Relaxed structures from a DFT study of Ru substituting for Si at the coincidence interface of Si-terminated CoSi2(111) with Ru(0001)

They can include metastable forms and reference structures, such as a clean host or a free molecule. Learned potentials proposed many of the starting structures, and made any amorphous part.

A periodic cell (Co35Ru53Si69), relaxed in r2SCAN with the first 34 atoms held:
157
Lattice="9.3964 3.255 0 -7.5171 6.51 0 5.6379 -1.085 23.7908" pbc="T T T"
Ru 3.912 2.855 18.976
Ru 2.38 4.944 18.976
Ru 4.955 5.226 18.976
Ru 8.289 0.727 19.127
Ru 1.214 2.445 19.085
Ru 6.659 3.095 19.085
Ru 12.126 3.571 19.127
Ru 7.745 5.472 19.127
Ru 3.374 7.486 19.085
Ru 5.478 0.576 19.239
Ru -0.377 4.727 19.239
Ru 6.146 7.722 19.239
Ru 9.387 3.257 19.702
Si 7.393 1.989 21.032
Si 11.482 2.164 21.032
Si -1.889 5.427 21.043
Si 9.285 5.617 21.032
Si 3.792 1.95 21.06
Si 1.656 5.5 21.06
Si 5.798 5.575 21.06
Co 3.749 4.342 21.362
Co 9.461 1.158 21.522
Co 7.531 4.242 21.522
Co 11.167 4.371 21.522
Co 5.596 1.034 21.928
Co -0.04 4.396 21.928
Co 5.69 7.596 21.928
Si 1.897 3.27 22.482
Si 5.603 3.274 22.482
Si 9.387 3.257 22.494
Si 3.747 6.482 22.482
Si 7.528 0.05 22.628
Si 13.093 3.25 22.628
Si 7.539 6.47 22.628
Si -1.887 5.422 0.124
Si 3.77 2.18 0.171
Si 1.867 5.399 0.171
Si 5.607 5.433 0.175
Si -0.013 2.166 0.369
Si -5.641 5.422 0.367
Si -0.007 8.675 0.366
Co -3.716 4.321 0.981
Co 3.744 4.335 0.964
Co -0.026 4.38 0.977
Co -1.921 7.558 0.972
Co 1.912 1.104 1.08
Co 7.464 4.357 1.082
Co 1.873 7.544 1.078
Si 5.594 3.227 1.787
Si -1.871 3.27 1.841
Si 1.86 3.286 1.789
Si 9.387 3.25 1.826
Si -3.752 6.478 1.817
Si -0.039 6.505 1.815
Si 3.787 6.488 1.782
Si -3.747 4.325 3.317
Si -0.011 4.337 3.309
Si 3.734 4.324 3.29
Si -1.887 7.585 3.302
Si 1.879 1.072 3.362
Si 7.505 4.344 3.37
Si 1.867 7.59 3.358
Co 1.854 3.239 4.085
Co 5.607 3.249 4.081
Co 9.388 3.26 4.115
Co -3.746 6.501 4.116
Co -0.016 6.495 4.112
Co 3.753 6.484 4.069
Co -1.865 3.254 4.155
Si 7.493 2.162 4.813
Si 3.758 8.66 4.807
Si -0.009 2.156 4.941
Si 3.751 2.163 4.887
Si -1.879 5.416 4.908
Si 1.868 5.41 4.87
Si 5.632 5.415 4.864
Si 1.883 3.234 6.33
Si 9.396 3.217 6.382
Si -1.853 3.26 6.445
Si 5.607 3.263 6.373
Si 0.001 6.448 6.402
Si 3.727 6.438 6.352
Si -3.727 6.528 6.396
Co 7.462 2.119 7.09
Co 3.822 8.585 7.082
Co 3.756 2.2 7.246
Co -1.893 5.442 7.245
Co 1.868 5.365 7.2
Co 5.621 5.452 7.185
Co 0.027 2.144 7.296
Si 1.901 0.97 7.787
Si 7.489 4.311 7.782
Si 1.875 7.569 7.793
Si 5.603 1.08 8.023
Si 3.863 4.397 8.009
Si 5.697 7.565 8.027
Si -0.115 4.358 8.091
Ru 1.923 3.339 8.862
Si 7.483 2.109 9.327
Si 3.903 8.618 9.332
Si 5.694 5.421 9.51
Si -1.866 5.466 9.537
Si 1.905 5.586 9.546
Si 3.852 2.138 9.589
Co 1.723 0.964 9.976
Co 7.692 4.291 9.961
Co 1.943 7.753 10.02
Co 5.586 1.053 10.515
Co -0.004 4.58 10.517
Co 5.765 7.583 10.478
Co 3.852 4.371 10.6
Si 5.996 3.271 10.941
Si 7.676 6.325 10.899
Si 3.727 6.762 10.943
Si 3.472 0.04 10.978
Si 0.189 6.791 11.016
Si 1.357 2.839 11.122
Si 9.389 3.263 11.066
Ru -1.885 5.442 12.31
Ru 7.846 3.982 12.744
Ru 2.022 8.074 12.745
Ru 1.369 0.955 12.764
Ru 4.129 1.207 12.912
Ru 6.721 1.46 12.886
Ru -0.31 3.236 12.872
Ru 0.846 5.596 12.938
Ru 6.309 6.257 12.893
Ru 4.782 8.369 12.87
Ru 2.55 3.471 12.979
Ru 5.116 3.749 12.997
Ru 3.579 5.825 13.01
Ru 2.753 0.244 14.922
Ru 1.12 2.461 14.94
Ru 6.703 3.019 14.944
Ru 9.38 3.253 14.88
Ru 7.794 5.52 14.932
Ru 0.708 7.272 14.933
Ru 3.429 7.571 14.941
Ru 5.509 0.456 14.963
Ru 3.911 2.707 15.017
Ru -0.492 4.77 14.979
Ru 2.245 5.004 15.024
Ru 5.088 5.313 15.011
Ru 6.241 7.809 14.958
Ru 9.509 1.724 17.045
Ru 2.415 3.374 16.967
Ru 5.248 3.676 16.962
Ru 7.992 3.921 17.046
Ru 10.658 4.134 17.038
Ru 3.58 5.982 16.962
Ru 4.074 1.126 17.055
Ru 6.793 1.426 17.082
Ru -0.303 3.164 17.084
Ru -1.893 5.43 17.128
Ru 0.8 5.675 17.059
Ru 6.375 6.237 17.054
Ru 4.756 8.441 17.082

A periodic cell (Co35Ru52Si70), relaxed in r2SCAN with the first 34 atoms held:
157
Lattice="9.3964 3.255 0 -7.5171 6.51 0 5.6379 -1.085 23.7908" pbc="T T T"
Ru 3.912 2.855 18.976
Ru 2.38 4.944 18.976
Ru 4.955 5.226 18.976
Ru 8.289 0.727 19.127
Ru 1.214 2.445 19.085
Ru 6.659 3.095 19.085
Ru 12.126 3.571 19.127
Ru 7.745 5.472 19.127
Ru 3.374 7.486 19.085
Ru 5.478 0.576 19.239
Ru -0.377 4.727 19.239
Ru 6.146 7.722 19.239
Ru 9.387 3.257 19.702
Si 7.393 1.989 21.032
Si 11.482 2.164 21.032
Si -1.889 5.427 21.043
Si 9.285 5.617 21.032
Si 3.792 1.95 21.06
Si 1.656 5.5 21.06
Si 5.798 5.575 21.06
Co 3.749 4.342 21.362
Co 9.461 1.158 21.522
Co 7.531 4.242 21.522
Co 11.167 4.371 21.522
Co 5.596 1.034 21.928
Co -0.04 4.396 21.928
Co 5.69 7.596 21.928
Si 1.897 3.27 22.482
Si 5.603 3.274 22.482
Si 9.387 3.257 22.494
Si 3.747 6.482 22.482
Si 7.528 0.05 22.628
Si 13.093 3.25 22.628
Si 7.539 6.47 22.628
Si -1.904 5.407 0.126
Si 3.764 2.158 0.174
Si 1.855 5.383 0.169
Si 5.596 5.417 0.172
Si -0.032 2.142 0.37
Si -5.659 5.39 0.368
Si -0.021 8.651 0.365
Co -3.737 4.297 0.99
Co 3.736 4.315 0.957
Co -0.047 4.36 0.972
Co -1.93 7.533 0.986
Co 1.896 1.073 1.066
Co 7.447 4.333 1.084
Co 1.856 7.513 1.085
Si -1.895 3.243 1.842
Si 5.579 3.2 1.797
Si 9.367 3.219 1.82
Si 1.845 3.262 1.751
Si -3.769 6.449 1.823
Si -0.052 6.472 1.839
Si 3.767 6.455 1.802
Si 1.841 1.005 3.341
Si -3.793 4.273 3.329
Si -0.049 4.286 3.298
Si 3.712 4.267 3.274
Si -1.907 7.526 3.317
Si 7.462 4.292 3.368
Si 1.835 7.529 3.364
Co 1.822 3.176 4.019
Co 5.573 3.196 4.099
Co 9.353 3.202 4.108
Co 3.705 6.404 4.106
Co -3.789 6.457 4.122
Co -1.91 3.207 4.159
Co -0.032 6.42 4.161
Si 7.457 2.106 4.81
Si 3.723 8.59 4.805
Si -0.068 2.094 4.899
Si 3.725 2.108 4.882
Si 1.834 5.324 4.916
Si -1.927 5.364 4.915
Si 5.596 5.36 4.898
Si 1.834 3.127 6.175
Si 9.315 3.125 6.362
Si 5.552 3.2 6.396
Si 3.672 6.313 6.404
Si -3.787 6.473 6.389
Si -1.922 3.221 6.454
Si -0.014 6.319 6.452
Co 7.415 2.008 7.092
Co 3.733 8.473 7.077
Co 5.584 5.377 7.234
Co -0.026 2.095 7.285
Co 3.648 2.198 7.314
Co -1.982 5.421 7.25
Co 1.841 5.093 7.379
Si 1.82 0.801 7.689
Si 7.444 4.222 7.776
Si 1.826 7.431 7.828
Si 5.535 1.063 8.05
Si 5.622 7.526 8.032
Si -0.269 4.361 8.164
Si 3.863 4.356 8.223
Si 1.626 3.022 8.546
Si 7.493 2.106 9.324
Si 3.828 8.689 9.345
Si -1.933 5.516 9.56
Si 5.731 5.462 9.555
Si 3.864 2.273 9.663
Si 1.934 5.439 9.671
Co 1.747 1.202 9.877
Co 7.729 4.313 9.944
Co 1.933 7.7 10.03
Co 5.572 1.093 10.528
Co 5.726 7.654 10.484
Co -0.073 4.64 10.573
Co 3.897 4.409 10.674
Si 7.67 6.348 10.915
Si 3.422 0.127 10.986
Si 1.511 3.112 11.049
Si 6.082 3.291 10.995
Si 9.45 3.266 10.987
Si 0.164 6.823 11.028
Si 3.717 6.812 10.978
Ru -1.901 5.477 12.385
Ru 1.399 1.019 12.686
Ru 7.903 4.002 12.725
Ru 2.031 8.11 12.738
Ru 4.149 1.245 12.922
Ru 6.735 1.487 12.896
Ru -0.274 3.253 12.86
Ru 0.857 5.62 12.94
Ru 6.312 6.282 12.896
Ru 4.781 8.401 12.866
Ru 2.584 3.493 13.01
Ru 5.144 3.771 13.021
Ru 3.606 5.854 13.032
Ru 2.752 0.271 14.909
Ru 1.133 2.474 14.935
Ru 6.728 3.042 14.949
Ru 9.405 3.28 14.864
Ru 7.811 5.541 14.922
Ru 0.721 7.287 14.934
Ru 3.439 7.594 14.943
Ru 5.519 0.47 14.963
Ru 3.935 2.72 15.035
Ru -0.483 4.781 14.967
Ru 2.259 5.024 15.033
Ru 5.106 5.33 15.027
Ru 6.245 7.827 14.957
Ru 9.516 1.74 17.049
Ru 2.419 3.383 16.968
Ru 5.262 3.685 16.969
Ru 8.006 3.934 17.043
Ru 10.669 4.146 17.029
Ru 3.586 5.995 16.966
Ru 4.079 1.129 17.055
Ru 6.799 1.436 17.08
Ru -0.296 3.173 17.081
Ru -1.886 5.438 17.13
Ru 0.802 5.684 17.059
Ru 6.383 6.249 17.058
Ru 4.759 8.452 17.081

A periodic cell (Co35Ru53Si69), relaxed in r2SCAN with the first 34 atoms held:
157
Lattice="9.3964 3.255 0 -7.5171 6.51 0 5.6379 -1.085 23.7908" pbc="T T T"
Ru 3.912 2.855 18.976
Ru 2.38 4.944 18.976
Ru 4.955 5.226 18.976
Ru 8.289 0.727 19.127
Ru 1.214 2.445 19.085
Ru 6.659 3.095 19.085
Ru 12.126 3.571 19.127
Ru 7.745 5.472 19.127
Ru 3.374 7.486 19.085
Ru 5.478 0.576 19.239
Ru -0.377 4.727 19.239
Ru 6.146 7.722 19.239
Ru 9.387 3.257 19.702
Si 7.393 1.989 21.032
Si 11.482 2.164 21.032
Si -1.889 5.427 21.043
Si 9.285 5.617 21.032
Si 3.792 1.95 21.06
Si 1.656 5.5 21.06
Si 5.798 5.575 21.06
Co 3.749 4.342 21.362
Co 9.461 1.158 21.522
Co 7.531 4.242 21.522
Co 11.167 4.371 21.522
Co 5.596 1.034 21.928
Co -0.04 4.396 21.928
Co 5.69 7.596 21.928
Si 1.897 3.27 22.482
Si 5.603 3.274 22.482
Si 9.387 3.257 22.494
Si 3.747 6.482 22.482
Si 7.528 0.05 22.628
Si 13.093 3.25 22.628
Si 7.539 6.47 22.628
Si -1.862 5.441 0.132
Si 3.796 2.2 0.176
Si 1.897 5.418 0.176
Si 5.635 5.454 0.181
Si 0.022 2.191 0.368
Si -5.609 5.447 0.371
Si 0.028 8.698 0.373
Co -3.685 4.347 0.989
Co 0.01 4.405 0.982
Co 3.78 4.362 0.971
Co -1.89 7.582 0.981
Co 1.946 1.13 1.091
Co 7.503 4.382 1.086
Co 1.91 7.568 1.086
Si -1.829 3.299 1.842
Si 1.904 3.315 1.791
Si 5.634 3.255 1.797
Si 9.429 3.278 1.84
Si -3.715 6.506 1.839
Si 0.001 6.534 1.825
Si 3.826 6.52 1.808
Si -3.679 4.377 3.333
Si 0.065 4.386 3.317
Si 3.822 4.387 3.302
Si -1.818 7.63 3.319
Si 1.959 1.123 3.379
Si 7.584 4.387 3.377
Si 1.947 7.638 3.374
Co -1.792 3.304 4.147
Co 1.954 3.306 4.086
Co 5.689 3.299 4.094
Co 9.473 3.303 4.136
Co -3.672 6.547 4.148
Co 0.063 6.545 4.123
Co 3.836 6.549 4.107
Si 7.577 2.213 4.839
Si 0.083 2.217 4.903
Si 3.843 2.212 4.912
Si -1.798 5.467 4.925
Si 1.957 5.478 4.89
Si 5.717 5.469 4.883
Si 3.841 8.717 4.885
Si 2.016 3.313 6.326
Si -1.748 3.321 6.44
Si 5.723 3.32 6.393
Si 9.512 3.319 6.42
Si 0.107 6.542 6.412
Si -3.622 6.593 6.438
Si 3.864 6.562 6.403
Co 7.587 2.212 7.123
Co 0.171 2.26 7.245
Co 2.003 5.456 7.227
Co 5.766 5.512 7.198
Co 3.912 8.723 7.201
Co 3.875 2.257 7.277
Co -1.783 5.496 7.262
Si 1.98 7.652 7.84
Si 7.647 4.397 7.859
Si 2.016 1.062 7.95
Si 5.734 1.134 8.033
Si 0.042 4.465 7.998
Si 3.986 4.471 7.989
Si 5.773 7.638 8.05
Ru 2.021 3.358 8.806
Si 7.619 2.183 9.364
Si 5.735 5.453 9.515
Si 3.935 8.834 9.468
Si 0.093 2.218 9.595
Si 4.021 2.23 9.621
Si -1.681 5.426 9.556
Si 2.047 5.586 9.62
Co 7.648 4.336 10.08
Co 2.051 7.78 10.059
Co 2.061 1.274 10.433
Co 5.836 7.595 10.443
Co 5.773 1.019 10.473
Co 0.177 4.444 10.557
Co 3.914 4.403 10.565
Si 3.805 -0.033 10.927
Si 3.833 6.775 10.945
Si 5.993 3.221 10.971
Si 9.49 3.323 10.986
Si 7.697 6.4 10.979
Si 0.316 6.765 11.023
Ru -1.888 5.431 12.359
Ru 1.991 8.094 12.748
Ru 2.387 3.389 12.828
Ru 7.854 3.944 12.764
Ru 4.022 1.199 12.862
Ru 6.724 1.445 12.877
Ru -0.273 3.199 12.916
Ru 10.689 4.182 12.876
Ru 0.828 5.546 12.944
Ru 6.27 6.22 12.891
Ru 4.762 8.371 12.857
Ru 5.065 3.734 12.983
Ru 3.561 5.782 12.981
Ru 2.73 0.225 14.924
Ru 5.486 0.453 14.937
Ru 1.108 2.449 14.95
Ru 6.664 2.995 14.935
Ru 9.344 3.227 14.904
Ru 7.771 5.502 14.932
Ru 0.695 7.253 14.932
Ru 3.408 7.546 14.925
Ru 6.218 7.8 14.935
Ru 3.843 2.712 14.968
Ru -0.523 4.749 14.978
Ru 2.242 4.952 14.989
Ru 5.06 5.295 15.001
Ru 5.22 3.66 16.95
Ru 4.066 1.132 17.039
Ru 9.5 1.704 17.043
Ru 2.407 3.367 16.968
Ru 7.967 3.912 17.041
Ru 10.64 4.122 17.05
Ru 0.798 5.663 17.042
Ru 3.564 5.967 16.953
Ru 6.36 6.23 17.047
Ru 6.779 1.414 17.075
Ru -0.316 3.156 17.078
Ru -1.909 5.427 17.12
Ru 4.747 8.427 17.077

A periodic cell (Co35Ru53Si69), relaxed in r2SCAN with the first 34 atoms held:
157
Lattice="9.3964 3.255 0 -7.5171 6.51 0 5.6379 -1.085 23.7908" pbc="T T T"
Ru 3.912 2.855 18.976
Ru 2.38 4.944 18.976
Ru 4.955 5.226 18.976
Ru 8.289 0.727 19.127
Ru 1.214 2.445 19.085
Ru 6.659 3.095 19.085
Ru 12.126 3.571 19.127
Ru 7.745 5.472 19.127
Ru 3.374 7.486 19.085
Ru 5.478 0.576 19.239
Ru -0.377 4.727 19.239
Ru 6.146 7.722 19.239
Ru 9.387 3.257 19.702
Si 7.393 1.989 21.032
Si 11.482 2.164 21.032
Si -1.889 5.427 21.043
Si 9.285 5.617 21.032
Si 3.792 1.95 21.06
Si 1.656 5.5 21.06
Si 5.798 5.575 21.06
Co 3.749 4.342 21.362
Co 9.461 1.158 21.522
Co 7.531 4.242 21.522
Co 11.167 4.371 21.522
Co 5.596 1.034 21.928
Co -0.04 4.396 21.928
Co 5.69 7.596 21.928
Si 1.897 3.27 22.482
Si 5.603 3.274 22.482
Si 9.387 3.257 22.494
Si 3.747 6.482 22.482
Si 7.528 0.05 22.628
Si 13.093 3.25 22.628
Si 7.539 6.47 22.628
Si -1.877 5.438 0.122
Si 3.785 2.195 0.171
Si 1.885 5.413 0.173
Si 5.621 5.451 0.174
Si 0.007 2.185 0.364
Si -5.629 5.445 0.366
Si 0.01 8.69 0.367
Co -3.71 4.346 0.972
Co -0.005 4.401 0.97
Co 3.766 4.354 0.964
Co -1.905 7.575 0.976
Co 1.929 1.128 1.081
Co 7.484 4.373 1.074
Co 1.892 7.561 1.079
Si 5.616 3.247 1.785
Si -1.856 3.295 1.801
Si 1.884 3.313 1.787
Si 9.406 3.271 1.815
Si -3.736 6.502 1.825
Si -0.018 6.526 1.82
Si 3.805 6.51 1.793
Si -3.731 4.372 3.301
Si 0.034 4.375 3.296
Si 3.785 4.371 3.293
Si -1.855 7.622 3.309
Si 1.928 1.114 3.365
Si 7.545 4.382 3.353
Si 1.908 7.619 3.363
Co -1.851 3.311 4.082
Co 1.916 3.295 4.084
Co 5.659 3.293 4.081
Co 9.431 3.294 4.096
Co -3.71 6.533 4.131
Co 0.02 6.526 4.115
Co 3.797 6.531 4.091
Si 0.045 2.211 4.849
Si 7.542 2.198 4.811
Si 3.795 8.704 4.846
Si 3.792 2.205 4.876
Si -1.845 5.466 4.922
Si 1.918 5.455 4.879
Si 5.66 5.452 4.881
Si -1.846 3.271 6.284
Si 1.938 3.286 6.383
Si 5.666 3.303 6.375
Si 9.454 3.303 6.373
Si 0.05 6.502 6.402
Si 3.824 6.55 6.39
Si -3.672 6.584 6.42
Co 7.543 2.166 7.087
Co 3.826 8.744 7.141
Co 0.057 2.239 7.162
Co 3.827 2.255 7.203
Co 1.975 5.432 7.205
Co -1.832 5.455 7.235
Co 5.667 5.468 7.231
Si 7.565 4.265 7.818
Si 1.939 7.635 7.828
Si 1.956 1.145 7.915
Si 5.674 1.098 7.987
Si 0.114 4.507 8.032
Si 5.628 7.719 8.01
Si 3.811 4.373 8.052
Ru -1.821 3.262 8.703
Si 7.573 2.125 9.34
Si 0.145 2.081 9.427
Si 3.876 8.752 9.418
Si 3.871 2.213 9.485
Si 1.957 5.452 9.515
Si 5.571 5.328 9.571
Co 7.597 4.28 10.076
Co 1.998 7.683 10.053
Co 2 1.152 10.245
Co 5.701 1.012 10.361
Co -0.041 4.53 10.426
Co 5.756 7.522 10.44
Co 3.775 4.31 10.651
Si 3.777 -0.079 10.882
Si 1.669 3.271 10.931
Si 3.776 6.726 10.936
Si 5.917 3.134 10.958
Si 9.443 3.26 10.956
Si 0.218 6.741 10.988
Si 7.657 6.351 11.092
Ru -1.915 5.44 12.38
Ru 7.869 3.96 12.747
Ru 1.991 8.093 12.747
Ru 1.297 0.94 12.831
Ru 4.045 1.166 12.872
Ru 6.712 1.432 12.861
Ru -0.245 3.211 12.904
Ru 0.82 5.556 12.923
Ru 6.245 6.218 12.931
Ru 4.772 8.377 12.851
Ru 2.514 3.441 13.027
Ru 5.095 3.72 13.01
Ru 3.57 5.816 13.018
Ru 2.729 0.237 14.921
Ru 5.487 0.449 14.935
Ru 6.69 2.997 14.932
Ru 9.362 3.24 14.885
Ru 7.789 5.507 14.929
Ru 0.69 7.249 14.922
Ru 3.419 7.561 14.929
Ru 1.111 2.439 14.974
Ru 3.919 2.678 15.025
Ru -0.509 4.758 14.983
Ru 2.233 5.001 15.031
Ru 5.06 5.288 15.031
Ru 6.218 7.805 14.953
Ru 9.499 1.707 17.039
Ru 2.418 3.37 16.971
Ru 5.248 3.66 16.966
Ru 7.98 3.915 17.041
Ru 3.569 5.982 16.967
Ru 4.068 1.111 17.056
Ru 6.783 1.419 17.077
Ru -0.312 3.162 17.083
Ru 10.644 4.117 17.057
Ru -1.9 5.426 17.127
Ru 0.787 5.671 17.056
Ru 6.366 6.229 17.052
Ru 4.746 8.434 17.075

A periodic cell (Co35Ru53Si69), relaxed in r2SCAN with the first 34 atoms held:
157
Lattice="9.3964 3.255 0 -7.5171 6.51 0 5.6379 -1.085 23.7908" pbc="T T T"
Ru 3.912 2.855 18.976
Ru 2.38 4.944 18.976
Ru 4.955 5.226 18.976
Ru 8.289 0.727 19.127
Ru 1.214 2.445 19.085
Ru 6.659 3.095 19.085
Ru 12.126 3.571 19.127
Ru 7.745 5.472 19.127
Ru 3.374 7.486 19.085
Ru 5.478 0.576 19.239
Ru -0.377 4.727 19.239
Ru 6.146 7.722 19.239
Ru 9.387 3.257 19.702
Si 7.393 1.989 21.032
Si 11.482 2.164 21.032
Si -1.889 5.427 21.043
Si 9.285 5.617 21.032
Si 3.792 1.95 21.06
Si 1.656 5.5 21.06
Si 5.798 5.575 21.06
Co 3.749 4.342 21.362
Co 9.461 1.158 21.522
Co 7.531 4.242 21.522
Co 11.167 4.371 21.522
Co 5.596 1.034 21.928
Co -0.04 4.396 21.928
Co 5.69 7.596 21.928
Si 1.897 3.27 22.482
Si 5.603 3.274 22.482
Si 9.387 3.257 22.494
Si 3.747 6.482 22.482
Si 7.528 0.05 22.628
Si 13.093 3.25 22.628
Si 7.539 6.47 22.628
Si -1.891 5.43 0.127
Si 3.768 2.187 0.176
Si 1.866 5.406 0.174
Si 5.605 5.44 0.174
Si -0.016 2.176 0.366
Si -5.649 5.431 0.367
Si -0.009 8.683 0.366
Co -3.725 4.331 0.976
Co 3.744 4.345 0.963
Co -0.029 4.39 0.978
Co -1.922 7.566 0.976
Co 1.906 1.114 1.081
Co 7.462 4.366 1.079
Co 1.869 7.55 1.08
Si 5.592 3.237 1.789
Si -1.88 3.282 1.824
Si 1.858 3.298 1.787
Si 9.382 3.258 1.82
Si -3.757 6.487 1.813
Si -0.042 6.514 1.823
Si 3.781 6.497 1.79
Si -3.77 4.347 3.312
Si 3.741 4.345 3.291
Si -0.015 4.353 3.314
Si -1.896 7.603 3.312
Si 1.872 1.092 3.368
Si 7.498 4.357 3.365
Si 1.86 7.596 3.365
Co -1.898 3.276 4.12
Co 1.871 3.267 4.081
Co 5.609 3.269 4.08
Co 9.382 3.262 4.105
Co -3.761 6.518 4.109
Co -0.025 6.511 4.122
Co 3.745 6.502 4.084
Si -0.018 2.184 4.846
Si 7.49 2.179 4.84
Si 3.749 8.677 4.835
Si 3.746 2.181 4.901
Si -1.895 5.432 4.903
Si 1.864 5.426 4.885
Si 5.618 5.434 4.89
Si -1.934 3.283 6.415
Si 1.877 3.257 6.362
Si 5.609 3.286 6.37
Si 9.378 3.267 6.387
Si -3.749 6.542 6.388
Si -0.01 6.483 6.415
Si 3.725 6.501 6.381
Co -0.026 2.224 7.141
Co 7.461 2.158 7.13
Co 3.788 8.678 7.125
Co 3.766 2.209 7.238
Co 1.881 5.371 7.223
Co 5.569 5.442 7.228
Co -1.906 5.45 7.235
Si 1.865 7.599 7.835
Si 1.852 1.101 7.855
Si 7.486 4.345 7.853
Si -0.021 4.367 8.028
Si 5.638 7.593 8.024
Si 5.612 1.09 8.054
Si 3.742 4.356 8.128
Si 7.499 2.141 9.376
Si -0.078 2.188 9.383
Si 3.77 8.695 9.363
Si -1.876 5.405 9.489
Si 1.867 5.453 9.507
Si 5.587 5.456 9.516
Ru 3.747 2.243 9.607
Co 1.78 1.083 10.099
Co 7.483 4.3 10.091
Co 1.89 7.668 10.065
Co 5.604 0.959 10.465
Co -0.039 4.435 10.47
Co 5.726 7.589 10.465
Co 3.719 4.455 10.644
Si 1.688 3.143 10.935
Si 5.766 3.17 10.895
Si 9.361 3.273 10.936
Si 3.541 -0.003 10.966
Si 7.602 6.341 10.965
Si 0.122 6.693 10.976
Si 3.692 6.787 10.963
Ru -1.885 5.417 12.319
Ru 2.014 8.108 12.743
Ru 1.327 0.948 12.773
Ru 7.88 3.948 12.775
Ru 4.124 1.208 12.883
Ru 6.73 1.454 12.874
Ru -0.244 3.204 12.871
Ru 0.841 5.577 12.916
Ru 6.288 6.232 12.91
Ru 4.77 8.368 12.865
Ru 2.542 3.458 13.015
Ru 5.14 3.732 13.016
Ru 3.588 5.824 13.027
Ru 2.747 0.245 14.912
Ru 1.127 2.445 14.944
Ru 6.703 3.005 14.948
Ru 9.388 3.252 14.875
Ru 7.803 5.517 14.922
Ru 0.705 7.26 14.915
Ru 3.428 7.568 14.939
Ru 6.237 7.809 14.949
Ru 5.511 0.453 14.95
Ru 3.928 2.703 15.024
Ru -0.495 4.757 14.957
Ru 2.247 5.007 15.031
Ru 5.087 5.307 15.031
Ru 9.508 1.717 17.04
Ru 2.418 3.372 16.968
Ru 5.255 3.671 16.968
Ru 7.996 3.92 17.043
Ru 10.661 4.13 17.04
Ru 3.578 5.984 16.967
Ru 4.075 1.118 17.053
Ru 6.794 1.42 17.079
Ru -0.302 3.164 17.078
Ru -1.89 5.427 17.122
Ru 0.795 5.674 17.053
Ru 6.378 6.237 17.054
Ru 4.755 8.44 17.077
